Calculated properties

According to r2SCAN on HSE06 geometries, the Mn_Ga–B_Ga complex in alpha-gallium nitride (charge +2, spin 1, about Cs symmetry, nucleus: Mn with 4 N at 1.69 to 1.85 Å, part of the defect and with the most spin) (remark: transition-metal guests' couplings missed their lab check; the orbital term is left out, and may be large) has an A_iso(⁵⁵Mn) of -59.8 MHz and an axial hyperfine constant b(⁵⁵Mn) (A∥ = A_iso + 2b) of -26.9 MHz.
At the G0W0@ωB97X-D3(BJ)//ωB97X-D3(BJ) level, gaseous AlMe(hfac) (name: (hexafluoroacetylacetonato)(methyl)aluminium) (remark: not checked against measurements) shows a BE of occupied level 25 (levels counted from the highest, degeneracies grouped) of 21.0 eV, a BE of occupied level 26 (levels counted from the highest, degeneracies grouped) of 21.9 eV, a BE of occupied level 27 (levels counted from the highest, degeneracies grouped) of 23.3 eV, a BE of occupied level 28 (levels counted from the highest, degeneracies grouped) of 23.6 eV, a BE of occupied level 29 (levels counted from the highest, degeneracies grouped) of 24.6 eV and a BE of occupied level 30 (levels counted from the highest, degeneracies grouped) of 25.7 eV.
According to DFT-r2SCAN, a Zn atom (bonded to 5 O; 3.35 Å from the defect) at an O vacancy with one H 6.0 Å away (charge -1; as H on metal; the missing O was bonded to 1 In and 2 Ga; the metals nearest to the vacant site are In at 2.0 Å, Zn at 2.3 Å, Ga at 2.5 Å, Ga at 3.0 Å and In at 3.1 Å) in amorphous In-Ga-Zn-O (In:Ga:Zn = 2:3:1) (remark: such values missed their lab check; a learned potential made the glass; it may ionize in a larger cell; metals trap two of the electrons, and in HSE06 such forms are almost never as stable as charge +1) has an electric quadrupole interaction constant C_Q(⁶⁷Zn) of -10.6 MHz and an electric-field-gradient (EFG) asymmetry η of 0.81.
At the rev-vdW-DF2 level, the reaction Pt(CH3)2(CO)2* → Pt(CH2)(CH3)(CO)2* + H* on Si-terminated PtSi(011) (axes b < a < c) precovered with 2.5 H per nm² (1.58 nm² cell) (remark: this method missed its lab check on clean surfaces' barriers; it may split as it lands) shows a forward barrier Ea,fwd, referenced to the adsorbed reactant of 1.34 eV.
According to RPBE//r2SCAN+rVV10, the reaction Br(g) → Br(surface) on initially unpassivated silver (111) surface with bromine adsorbed to an areal density of 3.5 atoms/nm² (cell area 0.86 nm²) (remark: r2SCAN+rVV10 missed its lab check) has an average reaction energy from zero to this coverage of -2.28 eV.
According to HSE06 on r2SCAN geometries, a Zn atom (bonded to 3 O; 3.03 Å from the defect) at an O vacancy holding two H (charge +2; as one H on metal and a hydroxyl; the missing O was bonded to 2 Ga and 1 Zn; nearest metals Ga at 1.8 Å, Ga at 1.9 Å, Zn at 2.6 Å, Zn at 3.2 Å and Ga at 3.4 Å) in amorphous In-Ga-Zn-O (In:Ga:Zn = 1:3:6) (remark: such values missed their lab check; a learned potential made the glass) has an electric quadrupole interaction constant C_Q(⁶⁷Zn) of 53.8 MHz.
According to LAK on r2SCAN geometries, an O atom (bonded to 1 In and 3 Zn at 2.03 to 2.17 Å) in amorphous In-Zn oxide (In:Zn = 1:2) (defect-free, quenched sample 5) (remark: such values missed their lab check; a learned potential made the glass; the sign means little, as η is near 1) has a ¹⁷O quadrupole coupling constant (C_Q) of 3.06 MHz.
According to r2SCAN on HSE06 geometries, Li on Al's site next to Y on Al's site in wurtzite AlN (P63mc) (charge -1, spin 1/2, about Cs symmetry, nucleus: N with 2 Al at 1.84 Å, 1 Y at 2.16 Å and 1 Li at 2.18 Å, with the most spin) has a ¹⁴N quadrupole coupling constant e²qQ/h of 5.28 MHz and a net unpaired spin inside the atomic Voronoi polyhedron of 0.651 electrons.
At the RPBE//r2SCAN+rVV10 level, the etch step *Sr + *OH + HF(g) + HF(g) → *Sr-F + HF(g) + H2O(g) (HF turning OH into H2O, with a second HF as the proton's relay, with its F going to Sr) on hydroxylated tetragonal SrTiO3 (001), SrO termination, with bridging OH (shared by two Sr) at 3.3 per nm² and lattice OH at 3.3 per nm² (cell area 1.21 nm²) (remark: not checked against measurements; the surface is metastable, as it has a lower form) shows a best-site net reaction energy including product desorption, relative to the separated reactants of -0.82 eV.
According to r2SCAN-D4//ωB97X-D3(BJ), the gas-phase dissociative electron attachment e⁻ + YCl3(NMe3) → YCl2(NMe3) + Cl⁻ (remark: not checked against measurements) has a 0 K thermochemical limit for the reaction of 2.13 eV.
At the DFT-r2SCAN level, an extra C atom in amorphous Ta75Si25 (in one cell, at the most stable site, with nearby atoms Ta 2.11, Ta 2.12, Ta 2.19, Ta 2.21, Ta 2.29, Ta 2.31 Å away, without zero-point energy) (remark: not checked against measurements; a learned potential made the glass) shows a solution energy per solute atom at the energetically preferred site, with respect to diamond of -1.57 eV.
According to DFT-r2SCAN, an O atom (bonded to 4 In; 3.61 Å from the defect) at interstitial H (charge -1; as a hydroxyl; nearest metals In at 2.6 Å, In at 2.7 Å, In at 2.8 Å, In at 3.5 Å and In at 3.6 Å) in am-In2O3 (remark: such values missed their lab check; a learned potential made the glass; the structure isn't a minimum in HSE06; it may ionize in a larger cell; metals trap two of the electrons, and in HSE06 such forms are almost never as stable as charge +1; includes a lasting rearrangement of the glass; the sign means little, as η is near 1) has a ¹⁷O quadrupole coupling constant (C_Q) of -2.47 MHz and an electric-field-gradient (EFG) asymmetry η of 0.94.
According to harmonic transition-state theory on rev-vdW-DF2, the reaction Ir(hfac)(CO)2* → Ir(CF3C(O)CC(CF3)O)(CO)2* + H* on Ir(211) precovered with 7.7 NH per nm² (1.82 nm² cell, hfac: hexafluoroacetylacetonate) (remark: this method missed its lab check on clean surfaces' barriers; the barrier may be far too high, as the path may not begin at the reactant's lowest pose; may be too fast, as any rise to the separated fragments isn't counted) has a base-10 logarithm of the reaction probability per incident gas molecule at 300 °C, if not blocked by the layer of -3.6.
At the DFT-r2SCAN level, Au on Ge's site in diamond-cubic Ge (Fd-3m) (at the measured lattice, charge -1) (remark: such values missed their lab check; the ground state's spin is unsure; one k-point can split like atoms by about 0.3 eV) shows a germanium 2p initial-state chemical shift in binding energy, referenced to the perfect lattice and averaged over the 2 atoms in the lower-valued of 2 distinct sets lying 4.1 Å from the centre of the defect of -0.40 eV and an initial-state Ge 2p core-level binding energy shift relative to the pristine crystal for an atom 4.1 Å from the defect center (higher value of 2 inequivalent site types at that distance) of -0.33 eV.
At the PBEsol ΔSCF on r2SCAN+rVV10 geometries level, a Cl atom (in a molecule with no bond to the surface; bonded to 2 F) of intact adsorbed ClF3 on monoclinic HfO2(-111) fluorinated to 18.3 F atoms/nm² (coverage 0.76 × 10¹⁴ cm⁻²) (remark: its lab check passed, but had no case like this; the surface is metastable, as it has a lower form; partly dissociated, with a bond stretched by over 18%; a bond of the surface opens; less sure, as electrons probably drifted into a level that the hole pulls down; a charge-transfer final state, so the main line may lie higher; functionals disagree widely) shows a binding energy Eb of the chlorine 2p3/2 level with respect to the vacuum level of the surface without adsorbates (calibrated to one measured line) of 211.82 eV.
At the harmonic transition-state theory on optB88-vdW//rev-vdW-DF2 level, CH3NH(ads) → CH3N(ads) + H(ads) on Al/Cu-terminated η2-CuAl(001) in the b < c < a axis setting (remark: the same calculation in rev-vdW-DF2 missed its lab check on barriers) shows a lg(k_fwd/s⁻¹) at 200 °C of 0.1, a lg(k_fwd/s⁻¹) at 300 °C of 2.5, a lg(k_fwd/s⁻¹) at 400 °C of 4.2 and a base-10 logarithm of the per-site reverse rate constant in s⁻¹ at 300 °C and unit coverages of 5.4.
At the r2SCAN+rVV10//rev-vdW-DF2 level, the reaction Mo(NH3)I3* → MoI3* + NH3* on Mo/N-terminated β-Mo2N(001) (remark: the same calculation in rev-vdW-DF2 missed its lab check; may include the slab's own magnetism; close to its periodic image, so may depend on the cell's size; no saddle, as the path falls straight to the products; further bonds break past the saddle) shows a peak energy of the proposed reaction pathway with respect to the adsorbed reactant of 0.03 eV.
At the LAK on r2SCAN geometries level, an O atom (bonded to 1 In, 1 Ga and 1 Zn at 1.81 to 2.16 Å) in amorphous In-Ga-Zn oxide (In:Ga:Zn = 1:3:2) (defect-free, quenched sample 6) (remark: such values missed their lab check; a learned potential made the glass) shows a ¹⁷O quadrupole coupling constant (C_Q) of 4.77 MHz.
According to DFT-HSE06, a Zr atom (bonded to 6 O at 2.03 to 2.44 Å; 2.1 Å from the defect's centre; 4.8 Å into the amorphous Hf0.5Zr0.5O2 from the other interface) at an O vacancy (charge 0; 5.6 Å into the amorphous Hf0.5Zr0.5O2 from the interface) in a stack of bilayer of a-Hf0.5Zr0.5O2 on top of a-SiO2 (remark: one small model of the interface; includes a wider rearrangement of the stack) has a Zr IAO charge (ground state) of 1.29 e.
At the r2SCAN-D4/SMD//B3LYP-D4 level, the aqueous oxidation of the Ge-Ge bond of GeH2(GeH3)-GeH3 (a cluster model of germanium) by H2O2 (3 further explicit waters, etchant at 1 mol/L, one-step oxidation) (remark: this method missed its lab check; the change with temperature is unreliable; another saddle is lower in this method; ωB97M-V's barriers for Ge and SiGe are far above those from measured etch rates) shows a log10 of the reaction rate per bond in 1/s from the Eyring equation at 80 °C with 1 M etchant of -9.3.
According to r2SCAN ΔSCF on r2SCAN+rVV10 geometries, a surface Y atom (bonded to 5 O, and to F of the adsorbate; 0.9 Å below the adsorbate-free surface's top heavy atom; one of 2 alike) beside reacted MoF6 (split into F5Mo (on O and Y) and F (on Y)) on adsorbate-free Y2O3(111) in the bixbyite structure (coverage 0.52 × 10¹⁴ cm⁻²) (remark: its lab check passed, but had no case like this; its calibration, in a metal, may not carry over; other products may be lower; less sure for a transition metal in a compound) has a binding energy Eb of the yttrium 3d5/2 level with respect to the vacuum level of the surface without adsorbates (calibrated to one measured line) of 161.12 eV.
According to DFT-r2SCAN, a one-layer AgLaP2Se6 sheet adopting the CuInP2S6 structure (uniform switching path, fixed lattice constants) (remark: not checked against measurements) has a switching barrier of 94.00 meV per 10-atom cell.
At the DFT-r2SCAN level, K on Ga's site in beta-Ga2O3 (C2/m) (on the Ga site with 4 O neighbours at a mean 1.84 Å, net spin 4 μB at charge +2 and 3 μB at charge +1, in a metastable form at charge +1) (remark: the same atoms are lower as another defect; the spin is unsure; one charge would lose its carrier to a band; the host also self-traps holes; such energies were too low in their lab check) shows a vertical photoionization energy for hole emission from charge state +2 of 0.48 eV.
At the r2SCAN+rVV10 level, adjacent substitutional niobium (on the tungsten site) and phosphorus (on the selenium site) in free-standing monolayer 2H-WSe2 (remark: depends on the cell's size; not checked against measurements) shows an association energy for neutral pair from neutral constituents (isolated defects minus complex) of -0.05 eV.